DFT results

ScGaN2 (P3m1) was studied in DFT (PBEsol), where its average high-frequency dielectric constant equals 6.695.